the reaction Rh(hfac)(CO)2* → Rh(hfac)(CO)* + CO* on Rh(211) precovered with 1.1 hfac per nm² (1.78 nm² cell, hfac: hexafluoroacetylacetonate) was studied in harmonic transition-state theory on optB88-vdW//rev-vdW-DF2 (remark: the same calculation in rev-vdW-DF2 missed its lab check on clean surfaces' barriers; may be too fast, as any rise to the separated fragments isn't counted), where its log10 of the forward rate coefficient in s⁻¹ at 200 °C equals 11.7, its log10 of the forward rate coefficient in s⁻¹ at 300 °C equals 11.9, its log10 of the forward rate coefficient in s⁻¹ at 400 °C equals 12.1 and its common logarithm of the reaction probability per surface collision from the gas phase at 300 °C, layer blocking not included equals 0.0.
Within harmonic transition-state theory on rev-vdW-DF2, the dissociation of adsorbed SiCl3I into adsorbed SiCl2I and Cl on Mo/Si-terminated tetragonal MoSi2(110) (remark: this method missed its lab check on barriers; the barrier may be too low, as DFT didn't follow the whole path) is found to have a log10 of the forward rate coefficient in s⁻¹ at 200 °C of 9.1, a log10 of the forward rate coefficient in s⁻¹ at 300 °C of 9.7, a log10 of the forward rate coefficient in s⁻¹ at 400 °C of 10.1, a 300 °C reverse rate constant per site at unit coverages, log10(k/s⁻¹) of 3.9 and a log10 of the fraction of gas-phase collisions with the surface that lead to reaction at 300 °C of 0.0.
Within harmonic transition-state theory on r²SCAN+rVV10//rev-vdW-DF2, HN(CH3)2(ads) → N(CH3)2(ads) + H(ads) on Al/Cu-terminated η2-CuAl(001) in the b < c < a axis setting (remark: the same calculation in rev-vdW-DF2 missed its lab check on barriers) is found to have a log10 of the forward rate coefficient in s⁻¹ at 200 °C of 2.5, a log10 of the forward rate coefficient in s⁻¹ at 300 °C of 4.4, a log10 of the forward rate coefficient in s⁻¹ at 400 °C of 5.7, a 300 °C reverse rate constant per site at unit coverages, log10(k/s⁻¹) of 5.0 and a log10 of the fraction of gas-phase collisions with the surface that lead to reaction at 300 °C of -0.3.
the reaction Zr(MeCp)* → Zr* + (MeCp)* on Al-terminated D023-ZrAl3(110) was studied in harmonic transition-state theory on r²SCAN+rVV10//rev-vdW-DF2 (remark: the same calculation in rev-vdW-DF2 missed its lab check on barriers), where its log10 of the forward rate coefficient in s⁻¹ at 200 °C equals -12.8, its log10 of the forward rate coefficient in s⁻¹ at 300 °C equals -8.5, its log10 of the forward rate coefficient in s⁻¹ at 400 °C equals -5.4 and its 300 °C reverse rate constant per site at unit coverages, log10(k/s⁻¹) equals 8.8.
Within harmonic transition-state theory on optB88-vdW//rev-vdW-DF2, the decomposition of surface-bound MoO2Cl2 to surface-bound MoO2Cl and Cl on Mo(321) with 7.2 coadsorbed CO per nm² (in-plane cell area 1.11 nm²) (remark: the same calculation in rev-vdW-DF2 missed its lab check on clean surfaces' barriers; the layer rearranges into a higher form than its reference, and a lower one may exist; it may split as it lands; the barrier may be too high, as the path starts above the reactants' lowest state; the surface itself rearranges; may be too fast, as any rise to the separated fragments isn't counted) is found to have a log10 of the forward rate coefficient in s⁻¹ at 200 °C of 5.3, a log10 of the forward rate coefficient in s⁻¹ at 300 °C of 6.6 and a log10 of the forward rate coefficient in s⁻¹ at 400 °C of 7.6.
Within harmonic transition-state theory on optB88-vdW//rev-vdW-DF2, the reaction CH3CH2CH2CH2* → CH3CH2CHCH2* + H* on Ir(100) (remark: the same calculation in rev-vdW-DF2 missed its lab check on barriers) is found to have a log10 of the forward rate coefficient in s⁻¹ at 200 °C of 10.2, a log10 of the forward rate coefficient in s⁻¹ at 300 °C of 10.6, a log10 of the forward rate coefficient in s⁻¹ at 400 °C of 11.0 and a 300 °C reverse rate constant per site at unit coverages, log10(k/s⁻¹) of 5.4.
CH3N(CH3)CH2C(CH2)O* → CH3N(CH3)CHC(CH2)O* + H* on the Ni/Si-terminated NiSi(010) surface (lattice parameters b < a < c) was studied in harmonic transition-state theory on RPBE//rev-vdW-DF2, where its log10 of the forward rate coefficient in s⁻¹ at 200 °C equals 12.3, its log10 of the forward rate coefficient in s⁻¹ at 300 °C equals 12.8, its log10 of the forward rate coefficient in s⁻¹ at 400 °C equals 13.1 and its 300 °C reverse rate constant per site at unit coverages, log10(k/s⁻¹) equals 6.8.
the surface reaction Ru(CO)4(ad) → Ru(CO)3(ad) + CO(ad) on Al-terminated RuAl(100) after deposition of 14.9 Al atoms/nm² (in-plane cell area 1.07 nm²) was studied in harmonic transition-state theory on optB88-vdW//rev-vdW-DF2 (remark: the same calculation in rev-vdW-DF2 missed its lab check on clean surfaces' barriers; the layer is metastable; may be too fast, as any rise to the separated fragments isn't counted), where its log10 of the forward rate coefficient in s⁻¹ at 200 °C equals 12.2, its log10 of the forward rate coefficient in s⁻¹ at 300 °C equals 12.2, its log10 of the forward rate coefficient in s⁻¹ at 400 °C equals 12.3 and its log10 of the fraction of gas-phase collisions with the surface that lead to reaction at 300 °C equals 0.0.
the elementary step NiCl2* + * → NiCl* + Cl* on NiAl(100) with Al termination was studied in harmonic transition-state theory on optB88-vdW//rev-vdW-DF2 (remark: the same calculation in rev-vdW-DF2 missed its lab check on barriers; it probably has a faster way to split), where its log10 of the forward rate coefficient in s⁻¹ at 200 °C equals 11.0, its log10 of the forward rate coefficient in s⁻¹ at 300 °C equals 11.3, its log10 of the forward rate coefficient in s⁻¹ at 400 °C equals 11.5, its 300 °C reverse rate constant per site at unit coverages, log10(k/s⁻¹) equals 9.6 and its log10 of the fraction of gas-phase collisions with the surface that lead to reaction at 300 °C equals 0.0.
Within harmonic transition-state theory on optB88-vdW//rev-vdW-DF2, Ru(C6H6)(chd)* → Ru(cyclo[CCHCHCHCHCH])(chd)* + H* on the Ru(0001) surface carrying 7.5 adsorbed CO per nm² (1.59 nm² cell, chd: 1,3-cyclohexadiene) (remark: the same calculation in rev-vdW-DF2 missed its lab check on clean surfaces' barriers) is found to have a log10 of the forward rate coefficient in s⁻¹ at 200 °C of 4.6, a log10 of the forward rate coefficient in s⁻¹ at 300 °C of 6.2 and a log10 of the forward rate coefficient in s⁻¹ at 400 °C of 7.3.
Within harmonic transition-state theory on optB88-vdW//rev-vdW-DF2, Al–CH3CH(CH2)CH3 bond scission in adsorbed Al(CH3CH(CH2)CH3)2(EtCp) giving Al(CH3CH(CH2)CH3)(EtCp)* + CH3CH(CH2)CH3* on CoAl(110) with mixed Al/Co termination (remark: the same calculation in rev-vdW-DF2 missed its lab check on barriers; the program warned about an electronic state; an adsorbate's ring lies on the surface, and has nearly left its metal) is found to have a log10 of the forward rate coefficient in s⁻¹ at 200 °C of 9.2, a log10 of the forward rate coefficient in s⁻¹ at 300 °C of 9.8, a log10 of the forward rate coefficient in s⁻¹ at 400 °C of 10.2 and a 300 °C reverse rate constant per site at unit coverages, log10(k/s⁻¹) of 5.4.
HCl* → Cl* + H* on Mo3Si(110), Si termination, C precoverage 8.9 nm⁻² (in-plane cell area 1.35 nm²) was studied in harmonic transition-state theory on optB88-vdW//rev-vdW-DF2 (remark: the same calculation in rev-vdW-DF2 missed its lab check on clean surfaces' barriers; the surface itself rearranges; may include a further rebuilding of the surface), where its log10 of the forward rate coefficient in s⁻¹ at 200 °C equals 10.5, its log10 of the forward rate coefficient in s⁻¹ at 300 °C equals 10.8, its log10 of the forward rate coefficient in s⁻¹ at 400 °C equals 11.0 and its 300 °C reverse rate constant per site at unit coverages, log10(k/s⁻¹) equals -3.7.